DFT results

[r2SCAN + T-matrix and Boltzmann transport] beta-silicon carbide, Pd at the Si position (Pd_Si), net charge +2 per defect, number density 1 x 10^20/cm^3, scattering by free charge carriers excluded (remark: this method missed its lab check on dopants that give free carriers; the defect's scattering is probably a little low; may not be converged in the phonon mesh): κ_lat at 300 K with the defect modeled as a pure force-constant perturbation = 310 W/m·K
[r2SCAN + T-matrix and Boltzmann transport] BN (F-43m), W on B's site, charge +1, 2 unpaired electrons, no free-carrier scattering, 1e20 defects/cm³ (remark: this method missed its lab check on dopants that give free carriers; the defect's scattering is probably a little low; leaves out scattering by the defect's spin or reorientation): kL (T = 300 K, boundary scattering length 20 nm) = 55.8 W/m·K, kL (T = 300 K, boundary scattering length 100 nm) = 135 W/m·K, kL (T = 300 K, boundary scattering length 1000 nm) = 221 W/m·K
[PBEsol (partly with r2SCAN force constants) + T-matrix and Boltzmann transport] hexagonal gallium(III) nitride, Gd at the Ga position (Gd_Ga), charge state 0, defect concentration 1×10²⁰ cm⁻³, orientational average (remark: the same calculation in r2SCAN missed its lab check; from a small supercell, whose images affect the defect strongly): kL (T = 300 K, boundary scattering length 20 nm) = 16.3 W/m·K, kL (T = 300 K, boundary scattering length 100 nm) = 34.8 W/m·K, kL (T = 300 K, boundary scattering length 1000 nm) = 58.0 W/m·K
[PBEsol (partly with r2SCAN force constants) + T-matrix and Boltzmann transport] wurtzite aluminum nitride (P6_3mc), Re at the Al position (Re_Al), defect charge +2, spin moment 2 μB, concentration 1·10²⁰ cm⁻³, neglecting scattering by free electrons and holes (remark: the same calculation in r2SCAN missed its lab check on dopants that give free carriers; the defect's scattering is probably a little low; leaves out scattering by the defect's spin or reorientation): in-plane (⊥ c) lattice thermal conductivity at 300 K = 89.9 W/m·K, c-axis lattice thermal conductivity κL at 300 K = 92.5 W/m·K